Calculated properties

According to r²SCAN, UCuSn in P6₃/mmc has an electric field gradient Vzz at Cu of 3.04 ×10²¹ V/m², a ηQ(Cu) of 0.04, an unsigned quadrupole coupling constant (QCC) of Cu of 16.2 MHz, a highest zero-field quadrupole resonance frequency of the Cu nuclei of 8.09 MHz, an electric field gradient Vzz at Sn of -1.50 ×10²¹ V/m² and a ηQ(Sn) of 0.17.
At the r2SCAN shifted to the HSE06 gap level, La2Si3O9 in C2/m shows a refractive index at 43° from [001] at a wavelength of 589 nm of 1.84, a refractive index at 589 nm for light polarized along b of 1.88 and a n (λ = 589 nm, E at 22° to a) of 1.90.
According to r²SCAN, TaCuZn in I4mm has a spectral width of the indefinite-permittivity range of 0.00 eV and a mean imaginary dielectric constant ε₂ due to interband transitions at wavelengths of 800 to 2500 nm of 33.
At the r²SCAN level, YAgSnS₃ in P2₁/m shows an electron effective mass m* of 0.79 m_0.
According to r²SCAN, CsKNi(CN)₄ in C2/c has a single-crystal elastic constant C44 of 12.2 GPa, a single-crystal elastic constant C55 of 4.2 GPa, a single-crystal elastic constant C66 of 1.8 GPa, a single-crystal elastic constant C15 of 2.7 GPa, a single-crystal elastic constant C25 of 0.8 GPa and a single-crystal elastic constant C35 of -2.7 GPa.
According to r²SCAN, SrCaCl₂F₂ in P4/nmm has an unsigned quadrupole coupling constant (QCC) of Ca of 0.427 MHz, a highest zero-field quadrupole resonance frequency of the Ca nuclei of 0.091 MHz, an electric field gradient Vzz at F of -1.32 ×10²¹ V/m² and a ηQ(F) of 0.56.
According to r²SCAN, PuNi₄Cd in F4̄3m has a real part ε1 of the complex permittivity for 633 nm light of -3.4 and a dielectric loss factor ε″ at 633 nm wavelength of 22.
At the r2SCAN+rVV10 level, SrAsSe2F in P4/nmm shows an E above hull of 58 meV per atom, a cohesive energy per atom of 4.03 eV per atom and a calculated density of 5.16 g/cm^3.
At the r²SCAN level, La₃AuZn₃ in Imm2 shows a ρλ along the worst axis of 28.6 ×10⁻¹⁶ Ω m².
At the r²SCAN level, Ca₂La₂Y₃ in Cmmm shows a calculated density of 4.04 g/cm^3.
According to r2SCAN+U, Ag₅Mn₂Cl₁₂ in C2/m has an occupation n_4d per Ag atom of 9.7, a centroid of the occupied Ag 4d PDOS (EF = 0) of -2.91 eV, an occupation n_3d per Mn atom of 5.2, a centroid of the occupied Mn 3d PDOS (EF = 0) of -3.15 eV, an occupation n_3p per Cl atom of 5.5 and a centroid of the occupied Cl 3p PDOS (EF = 0) of -2.77 eV.
According to r²SCAN, La₂RhGe₂ in C2/m has a mean imaginary dielectric constant ε₂ due to interband transitions at wavelengths of 800 to 2500 nm of 26.
At the r²SCAN level, Sr₂CuCrO₃S in P4/nmm shows an antiferromagnetic transition temperature of 24 K, a mean-field ordering temperature of 62 K, a paramagnetic Curie temperature θp of -85 K, a magnon bandwidth of 11 meV and a maximum magnon velocity of 4.4 km s⁻¹.
At the r2SCAN+rVV10 level, C12H9Cl4NO in P-1 shows a Bader volume averaged over C sites of 10.0 Å^3, a Bader volume averaged over H sites of 5.3 Å^3, a Bader volume averaged over O sites of 15.9 Å^3, a Bader volume averaged over N sites of 14.5 Å^3 and a Bader volume averaged over Cl sites of 29.0 Å^3.
At the r2SCAN+rVV10 level, InGaTeSe in P3m1 shows a mh (∥ ab) of 0.88 m_0 and a c-axis hole mass mh,c of 0.13 m_0.
At the r²SCAN level, Hf₃Ni₄P₄ in Immm shows a g(EF) of 0.32 per eV per atom.
At the r²SCAN level, LaSc2Fe9 in R-3m shows a saturation magnetic polarisation Js of 1.23 T and a spin polarization at EF of -53 %.
At the r²SCAN level, VCrGa in I4mm shows an enthalpy of formation of -0.2 eV per atom.
According to r2SCAN+rVV10, BaAl₂Se₄ in P4/nbm has a band gap pressure coefficient of 11.0 meV/GPa, a calculated volumetric deformation potential of the energy gap of -0.36 eV, a calculated rate of change of the minimum vertical gap with the natural logarithm of volume of -0.05 eV and a bulk modulus B of 32.4 GPa.
According to r2SCAN+rVV10, Rb2LiCaBr5 in Cmc21 has an electron effective mass mn* (density of states) of 1.5 m_0, a Nc at 300 K of 4.7e+19 per cm³, an energy separation to the next conduction band of 0.00 eV, a hole effective mass mp* of 4.5 m_0, a mdh* of 5.8 m_0 and a NV (300 K) of 3.5e+20 per cm³.
At the r2SCAN+rVV10 level, CdZnSe₂ in Cm shows a single-crystal elastic constant C46 of 6.7 GPa.
At the r²SCAN level, SrRhGa in Pnma shows a spectral width of the indefinite-permittivity range of 0.00 eV and a mean imaginary dielectric constant ε₂ due to interband transitions at wavelengths of 800 to 2500 nm of 32.
At the r²SCAN level, Co8PdS8 in Fm-3m shows a g(EF) of 0.41 per eV per atom.
According to r²SCAN, Y3BiRu4O14 in R-3m has an electric field gradient Vzz at Y of -12.8 ×10²¹ V/m², a ηQ(Y) of 0.06, an electric field gradient Vzz at Bi of -10.7 ×10²¹ V/m², a ηQ(Bi) of 0.55, an unsigned quadrupole coupling constant (QCC) of Bi of 109 MHz and a highest zero-field quadrupole resonance frequency of the Bi nuclei of 17.7 MHz.
According to HSE, CoMn₂(PO₄)₃ in P1̄ has a maximum absolute site-projected moment within Mn spheres of 3.29 Bohr magnetons and a maximum absolute site-projected moment within Co spheres of 2.67 Bohr magnetons.
At the r²SCAN level, Nb₂Fe₅GeB₂ in P4/mbm shows a magnetic moment per atom of 0.1 μB/atom.
At the r²SCAN level, Ba₂MgAg in Amm2 shows a ρλ along the worst axis of 36.4 ×10⁻¹⁶ Ω m² and a transport spin polarization of -11 %.
At the r2SCAN+U shifted to the HSE06 gap level, BaMo2O3(PO4)(P2O7) in Cc shows a static index of refraction (electronic only) of 1.98, an ε∞ of 3.90, a RI at 589 nm of 2.56, a birefringence Δn at long wavelengths of 0.232, a birefringence at 589 nm of 1.061 and a direct absorption edge (α = 1 μm⁻¹) of 2.03 eV.
At the r²SCAN level, CaAgSn₂ in Cmcm shows a Bader volume averaged over Ca sites of 15.3 Å^3, a Bader volume averaged over Ag sites of 23.7 Å^3 and a Bader volume averaged over Sn sites of 30.6 Å^3.
At the r²SCAN level, K₃InF₆ in P2₁/c shows an occupation n_2p per F atom of 5.7 and a VBM-referenced center of mass of the occupied F 2p partial DOS of -0.67 eV.
At the r²SCAN level, BaPt₄In₄ in P4₂/nmc shows an electric field gradient Vzz at Ba of -6.50 ×10²¹ V/m², a ηQ(Ba) of 0.00, an unsigned quadrupole coupling constant (QCC) of Ba of 37.1 MHz, a highest zero-field quadrupole resonance frequency of the Ba nuclei of 18.5 MHz, an electric field gradient Vzz at In of 4.89 ×10²¹ V/m² and a ηQ(In) of 0.49.
At the r²SCAN level, Zr₂BC in Cmcm shows a L* value of 72, an a* value of 2, a CIELAB yellow-blue coordinate b* of 1 and a chroma C* of 2.